Relaxed structures from a DFT study of interstitial B at the threading edge (a-type) dislocation in SiC (P63mc)

They can include metastable forms and reference structures, such as a clean host or a free molecule. Learned potentials proposed many of the starting structures, and made any amorphous part.

The defect in the perfect supercell (BC240Si240, net moment 1 μB), relaxed in r2SCAN:
481
Lattice="15.3883 -15.992 0 15.3883 15.992 0 0 0 10.0766" pbc="T T T"
Si 13.815 -13.294 0.025
Si 16.897 -13.338 0
Si 15.384 -10.655 0.001
Si 12.3 -10.646 0.006
Si 7.694 -7.995 -0.001
Si 10.768 -7.99 0.001
Si 13.849 -7.993 0.001
Si 12.311 -5.329 -0.001
Si 20.003 -2.667 -0.001
Si 23.079 -2.667 0.001
Si 26.153 -2.664 0.002
Si 3.115 -0.017 0.007
Si 18.463 0 -0.001
Si 21.536 0 0.002
Si 24.603 0.001 0.006
Si 27.653 0.014 0.024
Si 20.001 2.665 0
Si 23.074 2.667 0.004
Si 26.146 2.673 0.01
Si 21.541 5.33 0
Si 24.615 5.336 0.003
Si 16.962 13.303 0.008
Si 13.843 13.358 0.001
Si 30.636 0.087 0.116
C 13.841 -13.318 1.909
C 16.916 -13.337 1.886
C 12.306 -10.656 1.895
C 15.384 -10.66 1.888
C 18.463 -10.665 1.884
C 7.694 -7.996 1.888
C 10.771 -7.993 1.889
C 13.848 -7.994 1.889
C 16.927 -7.997 1.887
C 20.004 -7.998 1.886
C 6.159 -5.333 1.886
C 9.235 -5.33 1.887
C 12.312 -5.329 1.888
C 15.389 -5.331 1.887
C 18.466 -5.332 1.887
C 21.543 -5.332 1.887
C 24.621 -5.33 1.887
C 4.627 -2.671 1.88
C 7.699 -2.666 1.885
C 10.774 -2.665 1.886
C 13.851 -2.665 1.887
C 16.927 -2.666 1.887
C 20.003 -2.666 1.888
C 23.08 -2.665 1.889
C 26.157 -2.662 1.889
C 3.081 -0.002 1.888
C 6.161 -0.001 1.881
C 9.237 0 1.884
C 12.313 0 1.886
C 15.388 0 1.887
C 18.464 0 1.888
C 21.539 0 1.89
C 24.614 0.001 1.895
C 27.688 0.003 1.91
C 30.764 0.006 1.942
C 4.617 2.665 1.88
C 7.695 2.665 1.883
C 10.773 2.666 1.885
C 13.849 2.666 1.886
C 16.926 2.665 1.887
C 20.002 2.665 1.889
C 23.078 2.666 1.891
C 26.152 2.67 1.898
C 6.155 5.33 1.884
C 9.233 5.332 1.885
C 12.311 5.331 1.886
C 15.388 5.331 1.886
C 18.465 5.33 1.887
C 21.543 5.33 1.889
C 24.618 5.333 1.891
C 7.694 7.996 1.886
C 10.773 7.998 1.885
C 13.85 7.996 1.885
C 16.928 7.995 1.885
C 20.006 7.993 1.886
C 12.313 10.665 1.884
C 15.39 10.661 1.881
C 18.47 10.657 1.882
C 13.853 13.341 1.887
C 16.931 13.324 1.888
Si 13.845 -11.541 2.531
Si 16.921 -11.55 2.513
Si 9.232 -8.882 2.52
Si 12.308 -8.878 2.522
Si 15.387 -8.881 2.517
Si 18.465 -8.885 2.515
Si 21.544 -8.884 2.515
Si 7.696 -6.22 2.518
Si 10.772 -6.217 2.519
Si 13.849 -6.218 2.519
Si 16.927 -6.219 2.518
Si 20.004 -6.221 2.518
Si 23.082 -6.22 2.518
Si 6.162 -3.557 2.518
Si 9.236 -3.553 2.518
Si 12.312 -3.553 2.518
Si 15.389 -3.554 2.518
Si 18.465 -3.554 2.518
Si 21.541 -3.554 2.519
Si 24.618 -3.554 2.518
Si 1.552 -0.898 2.523
Si 4.627 -0.898 2.51
Si 7.7 -0.89 2.514
Si 10.774 -0.889 2.517
Si 13.85 -0.889 2.518
Si 16.926 -0.889 2.518
Si 20.002 -0.89 2.52
Si 23.076 -0.889 2.523
Si 26.15 -0.89 2.531
Si 3.08 1.779 2.502
Si 6.158 1.776 2.513
Si 9.235 1.777 2.514
Si 12.311 1.777 2.517
Si 15.388 1.777 2.517
Si 18.464 1.777 2.519
Si 21.539 1.777 2.52
Si 24.614 1.779 2.525
Si 27.688 1.784 2.53
Si 4.618 4.441 2.514
Si 7.694 4.442 2.515
Si 10.772 4.442 2.516
Si 13.849 4.442 2.517
Si 16.926 4.442 2.518
Si 20.003 4.442 2.519
Si 23.08 4.443 2.522
Si 26.155 4.447 2.526
Si 9.233 7.109 2.516
Si 12.311 7.108 2.515
Si 15.389 7.108 2.516
Si 18.467 7.107 2.516
Si 21.544 7.107 2.519
Si 10.772 9.773 2.516
Si 13.851 9.772 2.515
Si 16.929 9.771 2.514
Si 20.01 9.769 2.515
Si 12.308 12.443 2.513
Si 15.389 12.435 2.503
Si 18.48 12.434 2.51
Si 15.379 -14.192 2.553
Si 29.214 -0.893 2.556
C 13.847 -11.548 4.423
C 16.925 -11.545 4.407
C 9.233 -8.884 4.415
C 12.309 -8.882 4.416
C 15.387 -8.883 4.413
C 18.466 -8.884 4.41
C 21.544 -8.884 4.41
C 7.696 -6.22 4.413
C 10.773 -6.218 4.413
C 13.85 -6.218 4.414
C 16.927 -6.22 4.413
C 20.004 -6.22 4.412
C 23.082 -6.219 4.412
C 6.158 -3.555 4.413
C 9.235 -3.554 4.412
C 12.312 -3.554 4.412
C 15.389 -3.554 4.413
C 18.465 -3.555 4.413
C 21.542 -3.554 4.413
C 24.619 -3.553 4.413
C 1.547 -0.894 4.424
C 4.632 -0.895 4.397
C 7.701 -0.89 4.408
C 10.775 -0.889 4.411
C 13.851 -0.889 4.412
C 16.926 -0.889 4.413
C 20.002 -0.889 4.414
C 23.078 -0.889 4.417
C 26.156 -0.888 4.423
C 3.078 1.782 4.398
C 6.157 1.777 4.408
C 9.234 1.777 4.41
C 12.311 1.777 4.411
C 15.388 1.776 4.412
C 18.464 1.776 4.413
C 21.541 1.776 4.415
C 24.618 1.777 4.42
C 27.694 1.779 4.426
C 4.617 4.444 4.409
C 7.694 4.442 4.41
C 10.772 4.442 4.411
C 13.849 4.442 4.412
C 16.926 4.442 4.412
C 20.004 4.441 4.414
C 23.081 4.442 4.416
C 26.158 4.444 4.42
C 9.233 7.108 4.411
C 12.31 7.107 4.41
C 15.388 7.107 4.411
C 18.466 7.106 4.411
C 21.545 7.105 4.413
C 10.77 9.772 4.411
C 13.848 9.771 4.41
C 16.928 9.771 4.409
C 20.01 9.768 4.41
C 12.305 12.437 4.407
C 15.383 12.434 4.399
C 18.479 12.428 4.398
C 15.388 -14.219 4.451
C 29.24 -0.888 4.452
Si 16.935 -13.314 5.024
Si 12.306 -10.656 5.043
Si 15.387 -10.658 5.039
Si 18.467 -10.658 5.033
Si 7.694 -7.995 5.038
Si 10.77 -7.993 5.039
Si 13.848 -7.994 5.038
Si 16.927 -7.996 5.036
Si 20.005 -7.996 5.035
Si 6.158 -5.331 5.036
Si 9.234 -5.33 5.037
Si 12.311 -5.33 5.037
Si 15.388 -5.33 5.037
Si 18.465 -5.331 5.036
Si 21.543 -5.331 5.036
Si 24.62 -5.331 5.036
Si 4.619 -2.667 5.043
Si 7.697 -2.667 5.036
Si 10.773 -2.665 5.036
Si 13.85 -2.665 5.036
Si 16.927 -2.666 5.037
Si 20.003 -2.666 5.037
Si 23.079 -2.666 5.038
Si 26.155 -2.667 5.039
Si 3.109 0.001 5.005
Si 6.166 -0.002 5.03
Si 9.238 -0.001 5.034
Si 12.312 0 5.035
Si 15.388 0 5.036
Si 18.464 0 5.037
Si 21.539 0 5.039
Si 24.614 0.001 5.043
Si 4.621 2.668 5.03
Si 7.697 2.666 5.033
Si 10.773 2.665 5.035
Si 13.849 2.665 5.036
Si 16.926 2.665 5.037
Si 20.002 2.665 5.038
Si 23.078 2.666 5.041
Si 26.153 2.669 5.046
Si 6.157 5.332 5.034
Si 9.233 5.331 5.035
Si 12.31 5.33 5.035
Si 15.387 5.33 5.035
Si 18.465 5.33 5.036
Si 21.542 5.33 5.038
Si 24.618 5.333 5.041
Si 7.694 7.996 5.035
Si 10.771 7.995 5.035
Si 13.848 7.993 5.034
Si 16.927 7.993 5.035
Si 20.007 7.993 5.035
Si 12.308 10.658 5.033
Si 15.388 10.656 5.031
Si 18.472 10.653 5.031
Si 13.842 13.313 5.025
Si 16.941 13.298 5.006
Si 13.839 -13.322 5.054
Si 0.014 -0.009 5.068
Si 27.689 0.006 5.054
C 13.833 -13.31 6.941
C 16.933 -13.301 6.914
C 12.303 -10.652 6.93
C 15.386 -10.66 6.928
C 18.467 -10.656 6.922
C 7.694 -7.995 6.926
C 10.77 -7.992 6.927
C 13.849 -7.994 6.927
C 16.927 -7.996 6.925
C 20.005 -7.995 6.924
C 6.155 -5.329 6.924
C 9.233 -5.329 6.925
C 12.311 -5.33 6.926
C 15.389 -5.331 6.925
C 18.466 -5.331 6.925
C 21.543 -5.33 6.925
C 24.621 -5.33 6.925
C 4.595 -2.652 6.931
C 7.694 -2.665 6.923
C 10.773 -2.665 6.924
C 13.85 -2.665 6.925
C 16.927 -2.666 6.925
C 20.003 -2.666 6.926
C 23.08 -2.666 6.927
C 26.158 -2.664 6.928
C 3.145 0.015 6.875
C 6.177 -0.002 6.918
C 9.242 0 6.922
C 12.314 0 6.924
C 15.389 0 6.925
C 18.463 -0.001 6.926
C 21.538 0 6.928
C 24.609 0.001 6.93
C 27.676 0.006 6.941
C 4.625 2.674 6.921
C 7.698 2.666 6.922
C 10.774 2.665 6.923
C 13.849 2.665 6.924
C 16.926 2.665 6.925
C 20.002 2.665 6.927
C 23.078 2.666 6.93
C 26.152 2.67 6.936
C 6.158 5.334 6.922
C 9.234 5.332 6.923
C 12.31 5.33 6.924
C 15.387 5.33 6.924
C 18.465 5.329 6.925
C 21.543 5.329 6.927
C 24.617 5.334 6.93
C 7.695 7.998 6.924
C 10.771 7.996 6.924
C 13.847 7.993 6.923
C 16.928 7.992 6.924
C 20.009 7.99 6.924
C 18.478 10.644 6.919
C 12.307 10.658 6.923
C 15.385 10.65 6.922
C 13.83 13.309 6.915
C 16.947 13.261 6.877
C 30.75 0.016 7.04
Si 1.667 0.926 7.466
Si 4.657 0.896 7.543
Si 16.941 11.511 7.544
Si 15.42 14.086 7.469
Si 12.295 -12.421 7.568
Si 15.377 -12.432 7.562
Si 18.48 -12.425 7.554
Si 10.765 -9.765 7.561
Si 13.845 -9.769 7.559
Si 16.927 -9.771 7.556
Si 20.007 -9.771 7.555
Si 9.231 -7.104 7.558
Si 12.309 -7.105 7.558
Si 15.388 -7.106 7.557
Si 18.466 -7.107 7.556
Si 21.544 -7.107 7.556
Si 4.616 -4.434 7.552
Si 7.695 -4.441 7.554
Si 10.772 -4.441 7.556
Si 13.85 -4.442 7.556
Si 16.927 -4.442 7.557
Si 20.004 -4.443 7.557
Si 23.081 -4.443 7.557
Si 26.158 -4.443 7.556
Si 6.149 -1.78 7.552
Si 9.234 -1.777 7.555
Si 12.312 -1.777 7.556
Si 15.388 -1.777 7.556
Si 18.464 -1.777 7.557
Si 21.54 -1.777 7.559
Si 24.615 -1.776 7.56
Si 27.688 -1.77 7.562
Si 3.013 -1.739 7.573
Si 7.708 0.888 7.553
Si 10.777 0.888 7.554
Si 13.851 0.888 7.556
Si 16.926 0.888 7.557
Si 20 0.888 7.558
Si 23.072 0.89 7.561
Si 26.137 0.893 7.568
Si 29.182 0.92 7.58
Si 6.162 3.56 7.554
Si 9.236 3.555 7.554
Si 12.311 3.554 7.555
Si 15.387 3.553 7.556
Si 18.464 3.553 7.557
Si 21.539 3.554 7.559
Si 24.612 3.559 7.563
Si 7.696 6.221 7.554
Si 10.772 6.219 7.555
Si 13.848 6.217 7.555
Si 16.926 6.216 7.555
Si 20.005 6.216 7.557
Si 23.079 6.221 7.559
Si 9.233 8.885 7.556
Si 12.31 8.882 7.555
Si 15.387 8.876 7.555
Si 18.473 8.874 7.554
Si 21.543 8.886 7.556
Si 13.845 11.532 7.555
B 0.756 -0.435 8.551
C 18.448 -12.46 9.447
C 20.001 -9.78 9.45
C 4.624 -4.45 9.447
C 7.697 -4.443 9.449
C 6.167 -1.778 9.446
C 9.238 -1.777 9.449
C 1.532 0.821 9.422
C 4.635 0.883 9.439
C 7.704 0.889 9.447
C 10.777 0.889 9.449
C 6.153 3.553 9.448
C 9.234 3.556 9.449
C 12.311 3.555 9.45
C 7.694 6.219 9.449
C 10.773 6.222 9.449
C 13.849 6.22 9.449
C 16.926 6.219 9.45
C 12.315 8.893 9.45
C 15.388 8.888 9.449
C 18.47 8.876 9.448
C 16.942 11.537 9.44
C 13.86 11.577 9.448
C 15.444 14.258 9.425
C 12.29 -12.418 9.462
C 15.371 -12.441 9.455
C 10.764 -9.765 9.455
C 13.845 -9.771 9.454
C 16.925 -9.776 9.45
C 9.232 -7.105 9.452
C 12.31 -7.106 9.453
C 15.389 -7.108 9.452
C 18.466 -7.11 9.451
C 21.543 -7.11 9.45
C 10.774 -4.442 9.451
C 13.851 -4.442 9.451
C 16.928 -4.443 9.451
C 20.005 -4.443 9.451
C 23.082 -4.443 9.452
C 26.162 -4.438 9.451
C 3.101 -1.789 9.461
C 12.313 -1.776 9.45
C 15.389 -1.777 9.451
C 18.465 -1.777 9.452
C 21.541 -1.777 9.453
C 24.617 -1.774 9.454
C 27.693 -1.759 9.455
C 13.851 0.889 9.45
C 16.926 0.889 9.451
C 20 0.888 9.453
C 23.071 0.89 9.455
C 26.133 0.897 9.462
C 29.164 0.932 9.48
C 15.387 3.554 9.45
C 18.463 3.554 9.452
C 21.539 3.554 9.454
C 24.612 3.559 9.458
C 20.004 6.216 9.451
C 23.079 6.22 9.453
C 9.234 8.886 9.45
C 21.545 8.882 9.451
Si 18.46 -10.669 10.073
Si 16.927 -7.997 10.075
Si 20.004 -8 10.074
Si 6.16 -5.333 10.073
Si 9.234 -5.329 10.075
Si 15.389 -5.33 10.075
Si 18.466 -5.332 10.075
Si 21.543 -5.332 10.075
Si 24.622 -5.329 10.075
Si 4.638 -2.677 10.07
Si 7.7 -2.667 10.072
Si 10.775 -2.665 10.074
Si 13.851 -2.665 10.075
Si 16.927 -2.666 10.075
Si 6.172 -0.004 10.069
Si 9.24 0 10.073
Si 12.313 0 10.074
Si 15.388 0 10.075
Si 4.614 2.657 10.071
Si 7.696 2.665 10.072
Si 10.773 2.666 10.073
Si 13.849 2.665 10.074
Si 16.925 2.665 10.075
Si 6.155 5.33 10.073
Si 9.234 5.332 10.073
Si 12.311 5.332 10.073
Si 15.388 5.331 10.074
Si 18.465 5.331 10.075
Si 7.694 7.996 10.074
Si 10.774 7.999 10.074
Si 13.85 7.997 10.074
Si 16.928 7.995 10.073
Si 20.007 7.991 10.075
Si 12.315 10.672 10.073
Si 15.395 10.668 10.072
Si 18.478 10.651 10.07

The defect in the perfect supercell (BC240Si240, net moment 1 μB), relaxed in r2SCAN:
481
Lattice="15.3883 -15.992 0 15.3883 15.992 0 0 0 10.0766" pbc="T T T"
Si 13.896 -13.35 0.022
Si 7.695 -7.997 0.001
Si 6.162 -5.338 0.006
Si 9.236 -5.332 0.003
Si 12.311 -5.327 -0.001
Si 4.632 -2.679 0.016
Si 7.703 -2.668 0.008
Si 10.777 -2.664 0.003
Si 13.853 -2.664 -0.001
Si 3.141 -0.039 0.034
Si 6.176 -0.006 0.016
Si 9.243 -0.001 0.006
Si 12.316 0 0.002
Si 15.391 0 -0.001
Si 4.631 2.662 0.012
Si 7.702 2.666 0.006
Si 10.777 2.667 0.002
Si 13.852 2.666 0
Si 6.157 5.33 0.001
Si 9.234 5.331 0.001
Si 12.312 5.331 0
Si 15.388 5.33 0
Si 18.466 5.33 0
Si 21.543 5.33 -0.001
Si 13.849 7.997 0
Si 16.927 7.995 0.001
Si 20.006 7.994 0.002
Si 15.389 10.658 0.002
Si 18.47 10.654 0.006
Si 16.939 13.319 0.012
B 16.254 -14.705 0.989
C 16.955 -13.438 1.871
C 13.783 -13.286 1.906
C 15.373 -10.665 1.877
C 18.457 -10.688 1.88
C 12.294 -10.643 1.883
C 7.695 -7.997 1.889
C 10.769 -7.99 1.887
C 13.849 -7.993 1.883
C 16.927 -8 1.88
C 20.001 -8.005 1.884
C 6.162 -5.337 1.894
C 9.236 -5.33 1.891
C 12.313 -5.329 1.888
C 15.391 -5.33 1.885
C 18.468 -5.332 1.884
C 21.544 -5.334 1.884
C 24.622 -5.33 1.884
C 4.634 -2.679 1.904
C 7.703 -2.669 1.896
C 10.778 -2.666 1.891
C 13.854 -2.665 1.888
C 16.93 -2.666 1.885
C 20.006 -2.667 1.884
C 23.084 -2.667 1.883
C 26.164 -2.664 1.881
C 0.11 0.028 1.865
C 3.128 -0.028 1.919
C 6.177 -0.008 1.903
C 9.244 -0.001 1.894
C 12.317 0 1.89
C 15.392 0 1.887
C 18.467 0 1.886
C 21.543 -0.001 1.884
C 24.619 0.001 1.881
C 27.699 0.016 1.875
C 4.639 2.656 1.897
C 7.706 2.664 1.893
C 10.778 2.666 1.891
C 13.852 2.666 1.889
C 16.928 2.665 1.887
C 20.003 2.665 1.886
C 23.076 2.665 1.885
C 26.139 2.671 1.882
C 6.155 5.328 1.888
C 9.235 5.332 1.889
C 12.312 5.332 1.888
C 15.389 5.331 1.888
C 18.466 5.33 1.888
C 21.542 5.33 1.887
C 24.615 5.334 1.886
C 7.694 7.995 1.886
C 10.774 7.998 1.887
C 13.85 7.998 1.888
C 16.928 7.995 1.89
C 20.007 7.992 1.89
C 12.316 10.669 1.885
C 15.39 10.663 1.889
C 18.474 10.652 1.893
C 13.868 13.348 1.881
C 16.946 13.31 1.897
Si 16.906 -11.564 2.486
Si 13.816 -11.517 2.519
Si 9.233 -8.884 2.518
Si 12.305 -8.875 2.516
Si 15.387 -8.882 2.512
Si 18.46 -8.897 2.514
Si 21.544 -8.888 2.517
Si 7.7 -6.222 2.521
Si 10.774 -6.216 2.518
Si 13.852 -6.215 2.514
Si 16.929 -6.219 2.512
Si 20.004 -6.223 2.513
Si 23.083 -6.219 2.514
Si 6.17 -3.566 2.53
Si 9.241 -3.557 2.524
Si 12.316 -3.554 2.52
Si 15.392 -3.555 2.517
Si 18.468 -3.556 2.516
Si 21.544 -3.557 2.515
Si 24.623 -3.556 2.514
Si 1.597 -0.927 2.549
Si 4.656 -0.909 2.544
Si 7.712 -0.893 2.528
Si 10.781 -0.889 2.522
Si 13.854 -0.888 2.519
Si 16.93 -0.889 2.517
Si 20.005 -0.89 2.515
Si 23.081 -0.89 2.513
Si 26.157 -0.888 2.509
Si 29.245 -0.859 2.488
Si 6.179 1.768 2.528
Si 9.243 1.775 2.524
Si 12.316 1.776 2.521
Si 15.39 1.776 2.519
Si 18.466 1.776 2.518
Si 21.54 1.775 2.516
Si 24.61 1.776 2.514
Si 27.659 1.789 2.523
Si 4.622 4.436 2.518
Si 7.699 4.443 2.519
Si 10.775 4.443 2.519
Si 13.851 4.443 2.518
Si 16.927 4.442 2.518
Si 20.004 4.442 2.517
Si 23.079 4.443 2.516
Si 26.15 4.449 2.513
Si 9.234 7.108 2.518
Si 12.312 7.108 2.519
Si 15.389 7.106 2.52
Si 18.467 7.105 2.52
Si 21.545 7.104 2.52
Si 10.774 9.777 2.514
Si 13.851 9.775 2.516
Si 16.93 9.771 2.52
Si 20.012 9.766 2.522
Si 12.317 12.446 2.514
Si 15.398 12.435 2.522
Si 18.485 12.42 2.528
Si 15.254 -14.15 2.578
Si 3.142 1.743 2.556
C 15.383 -14.213 4.434
C 16.924 -11.574 4.387
C 13.843 -11.544 4.41
C 9.234 -8.885 4.413
C 12.31 -8.882 4.411
C 15.39 -8.885 4.403
C 18.465 -8.893 4.407
C 21.545 -8.888 4.412
C 7.699 -6.222 4.417
C 10.775 -6.219 4.413
C 13.852 -6.219 4.409
C 16.929 -6.222 4.408
C 20.005 -6.224 4.408
C 23.084 -6.221 4.41
C 6.164 -3.559 4.424
C 9.239 -3.556 4.418
C 12.315 -3.554 4.414
C 15.392 -3.555 4.412
C 18.468 -3.556 4.41
C 21.545 -3.557 4.409
C 24.624 -3.555 4.408
C 1.557 -0.893 4.438
C 4.629 -0.896 4.442
C 7.703 -0.893 4.423
C 10.778 -0.89 4.417
C 13.853 -0.889 4.414
C 16.929 -0.89 4.412
C 20.006 -0.891 4.41
C 23.083 -0.891 4.407
C 26.162 -0.89 4.401
C 29.258 -0.876 4.388
C 3.09 1.762 4.441
C 6.165 1.771 4.422
C 9.239 1.775 4.418
C 12.315 1.776 4.415
C 15.39 1.776 4.413
C 18.466 1.776 4.412
C 21.543 1.775 4.411
C 24.618 1.776 4.409
C 27.691 1.778 4.412
C 4.62 4.434 4.413
C 7.697 4.44 4.415
C 10.774 4.442 4.415
C 13.851 4.442 4.414
C 16.928 4.441 4.413
C 20.005 4.441 4.413
C 23.082 4.441 4.411
C 26.157 4.443 4.41
C 9.235 7.107 4.413
C 12.313 7.108 4.413
C 15.39 7.107 4.414
C 18.468 7.106 4.415
C 21.546 7.106 4.415
C 10.775 9.774 4.41
C 13.853 9.774 4.412
C 16.931 9.772 4.416
C 20.01 9.769 4.418
C 12.317 12.442 4.407
C 15.397 12.438 4.415
C 18.476 12.433 4.423
Si 13.828 -13.315 5.043
Si 16.936 -13.335 5.043
Si 12.303 -10.656 5.038
Si 15.385 -10.659 5.019
Si 18.467 -10.668 5.022
Si 7.696 -7.998 5.039
Si 10.771 -7.995 5.037
Si 13.85 -7.994 5.031
Si 16.928 -7.997 5.03
Si 20.006 -8 5.032
Si 6.161 -5.336 5.043
Si 9.237 -5.332 5.04
Si 12.313 -5.33 5.036
Si 15.391 -5.331 5.034
Si 18.468 -5.332 5.032
Si 21.544 -5.334 5.033
Si 24.623 -5.332 5.033
Si 7.703 -2.669 5.046
Si 10.778 -2.666 5.04
Si 13.854 -2.666 5.037
Si 16.93 -2.666 5.035
Si 20.006 -2.667 5.034
Si 23.083 -2.668 5.032
Si 26.161 -2.667 5.03
Si 0.012 -0.004 5.044
Si 9.242 -0.002 5.044
Si 12.316 -0.001 5.039
Si 15.391 -0.001 5.037
Si 18.467 -0.001 5.035
Si 21.543 -0.002 5.033
Si 24.619 -0.001 5.03
Si 27.695 0 5.019
Si 4.632 2.661 5.048
Si 7.703 2.664 5.043
Si 10.777 2.665 5.04
Si 13.853 2.665 5.038
Si 16.928 2.664 5.037
Si 20.004 2.664 5.036
Si 23.079 2.664 5.035
Si 26.151 2.669 5.037
Si 6.16 5.329 5.037
Si 9.237 5.331 5.038
Si 12.313 5.331 5.038
Si 15.39 5.33 5.038
Si 18.466 5.329 5.037
Si 21.543 5.329 5.037
Si 24.618 5.331 5.036
Si 7.696 7.995 5.035
Si 10.774 7.996 5.035
Si 13.851 7.995 5.037
Si 16.929 7.993 5.039
Si 20.007 7.992 5.04
Si 12.314 10.662 5.033
Si 15.392 10.658 5.038
Si 18.471 10.654 5.043
Si 13.856 13.327 5.022
Si 16.938 13.315 5.047
Si 4.628 -2.675 5.053
Si 3.09 -0.008 5.074
Si 6.169 -0.004 5.053
C 15.385 -15.989 6.944
C 13.841 -13.322 6.921
C 16.923 -13.325 6.944
C 12.307 -10.66 6.925
C 15.388 -10.65 6.903
C 18.463 -10.663 6.914
C 7.695 -7.997 6.927
C 10.772 -7.995 6.925
C 13.85 -7.992 6.919
C 16.928 -7.994 6.918
C 20.005 -7.998 6.92
C 6.158 -5.333 6.932
C 9.235 -5.331 6.929
C 12.312 -5.329 6.925
C 15.39 -5.33 6.922
C 18.467 -5.331 6.921
C 21.544 -5.333 6.922
C 24.622 -5.332 6.922
C 4.62 -2.668 6.94
C 7.699 -2.667 6.934
C 10.775 -2.665 6.929
C 13.853 -2.665 6.926
C 16.929 -2.666 6.923
C 20.006 -2.667 6.922
C 23.082 -2.667 6.921
C 26.159 -2.667 6.918
C 6.159 -0.001 6.941
C 9.238 -0.001 6.932
C 12.314 0 6.928
C 15.391 0 6.926
C 18.467 -0.001 6.924
C 21.543 -0.001 6.922
C 24.617 -0.002 6.918
C 27.689 -0.005 6.903
C 4.624 2.662 6.935
C 7.699 2.664 6.932
C 10.776 2.665 6.929
C 13.852 2.665 6.927
C 16.928 2.665 6.926
C 20.005 2.665 6.924
C 23.081 2.665 6.923
C 26.157 2.667 6.925
C 6.157 5.328 6.926
C 9.235 5.33 6.927
C 12.312 5.331 6.927
C 15.389 5.331 6.926
C 18.466 5.33 6.926
C 21.543 5.33 6.926
C 24.62 5.331 6.924
C 7.695 7.994 6.923
C 10.773 7.996 6.924
C 13.851 7.996 6.926
C 16.929 7.995 6.928
C 20.007 7.994 6.928
C 12.312 10.662 6.922
C 15.391 10.661 6.927
C 18.469 10.659 6.933
C 13.85 13.329 6.913
C 16.933 13.322 6.935
C 3.067 0.006 6.979
Si 15.371 -12.414 7.532
Si 18.479 -12.431 7.547
Si 13.844 -9.764 7.548
Si 16.926 -9.767 7.547
Si 27.694 -1.779 7.546
Si 26.15 0.889 7.547
Si 29.208 0.891 7.533
Si 15.388 14.2 7.547
Si 12.303 -12.434 7.569
Si 10.768 -9.77 7.557
Si 20.007 -9.772 7.551
Si 9.233 -7.108 7.559
Si 12.31 -7.104 7.555
Si 15.389 -7.105 7.552
Si 18.467 -7.106 7.552
Si 21.544 -7.109 7.554
Si 4.621 -4.448 7.567
Si 7.698 -4.444 7.564
Si 10.774 -4.441 7.559
Si 13.851 -4.441 7.556
Si 16.929 -4.441 7.554
Si 20.006 -4.443 7.554
Si 23.082 -4.444 7.553
Si 26.159 -4.444 7.553
Si 3.083 -1.786 7.578
Si 6.162 -1.78 7.57
Si 9.238 -1.778 7.563
Si 12.315 -1.777 7.559
Si 15.391 -1.777 7.556
Si 18.467 -1.777 7.555
Si 21.543 -1.778 7.553
Si 24.619 -1.779 7.551
Si 1.52 0.9 7.588
Si 4.627 0.889 7.579
Si 7.702 0.888 7.567
Si 10.777 0.889 7.561
Si 13.853 0.889 7.558
Si 16.929 0.888 7.556
Si 20.004 0.888 7.555
Si 23.079 0.888 7.553
Si 6.164 3.555 7.564
Si 9.239 3.554 7.561
Si 12.314 3.554 7.559
Si 15.39 3.554 7.558
Si 18.466 3.553 7.557
Si 21.542 3.553 7.556
Si 24.617 3.555 7.556
Si 7.697 6.219 7.557
Si 10.774 6.22 7.558
Si 13.851 6.219 7.558
Si 16.928 6.218 7.558
Si 20.005 6.217 7.558
Si 23.081 6.219 7.558
Si 9.234 8.883 7.555
Si 12.312 8.884 7.556
Si 15.389 8.882 7.558
Si 18.468 8.88 7.561
Si 21.546 8.881 7.561
Si 13.849 11.548 7.552
Si 16.93 11.543 7.564
C 15.359 -12.381 9.411
C 18.487 -12.427 9.443
C 10.769 -9.772 9.45
C 13.838 -9.755 9.443
C 16.926 -9.766 9.444
C 20.006 -9.77 9.447
C 12.307 -7.101 9.449
C 15.387 -7.104 9.447
C 18.467 -7.106 9.446
C 21.544 -7.108 9.448
C 16.928 -4.441 9.448
C 20.005 -4.442 9.448
C 23.082 -4.443 9.448
C 26.159 -4.443 9.447
C 18.467 -1.777 9.449
C 21.543 -1.777 9.448
C 24.618 -1.777 9.446
C 27.694 -1.779 9.443
C 20.003 0.889 9.449
C 23.076 0.89 9.447
C 26.142 0.892 9.442
C 29.18 0.885 9.413
C 21.542 3.554 9.45
C 24.619 3.556 9.449
C 9.232 8.884 9.449
C 13.848 11.548 9.448
C 15.388 14.191 9.442
C 12.325 -12.446 9.459
C 9.232 -7.107 9.453
C 4.622 -4.45 9.461
C 7.697 -4.443 9.458
C 10.773 -4.44 9.454
C 13.851 -4.44 9.45
C 3.09 -1.795 9.469
C 6.162 -1.78 9.463
C 9.237 -1.777 9.457
C 12.314 -1.776 9.453
C 15.39 -1.776 9.451
C 4.637 0.888 9.471
C 7.704 0.889 9.461
C 10.777 0.89 9.456
C 13.852 0.89 9.453
C 16.928 0.889 9.451
C 6.159 3.553 9.457
C 9.237 3.554 9.455
C 12.313 3.555 9.453
C 15.389 3.555 9.452
C 18.465 3.554 9.451
C 7.694 6.219 9.452
C 10.772 6.22 9.452
C 13.85 6.22 9.453
C 16.927 6.219 9.453
C 20.004 6.218 9.453
C 23.081 6.219 9.451
C 12.31 8.885 9.45
C 15.389 8.885 9.453
C 18.467 8.882 9.455
C 21.545 8.881 9.455
C 16.93 11.548 9.459
C 1.565 0.875 9.579
Si 16.898 -13.182 9.993
Si 30.649 -0.046 9.996
Si 12.308 -10.665 10.071
Si 15.372 -10.628 10.064
Si 18.469 -10.648 10.072
Si 10.771 -7.994 10.075
Si 13.844 -7.984 10.071
Si 16.927 -7.988 10.069
Si 20.005 -7.992 10.072
Si 15.39 -5.329 10.073
Si 18.467 -5.33 10.072
Si 21.543 -5.332 10.073
Si 24.62 -5.333 10.073
Si 16.929 -2.664 10.074
Si 20.005 -2.665 10.072
Si 23.08 -2.666 10.071
Si 26.154 -2.668 10.069
Si 18.466 0 10.074
Si 21.54 -0.001 10.073
Si 24.61 0 10.07
Si 27.663 -0.004 10.062
Si 16.928 2.666 10.075
Si 20.004 2.666 10.074
Si 23.08 2.667 10.073
Si 26.161 2.672 10.07
Si 24.619 5.331 10.074
Si 7.694 7.997 10.074
Si 10.772 7.997 10.075
Si 12.308 10.659 10.073
Si 13.838 13.318 10.07
